Computed values

With PBEsol, we obtain for a neutral Sn interstitial (Sn_i) in SrSnP [P4/nmm] (24-atom cell) a density of electronic states g(E) within roughly 0.4 eV on either side of the Fermi level of 0.239 states/eV per atom.
In the lab, the (110) surface of InSb (F-43m) shows an electron affinity of 4.59 eV (single crystal, (110) face, photoelectric threshold minus gap). With r2SCAN, we obtain for the (110) facet of InSb-I (11.4 Å film) an EA of 3.92 eV.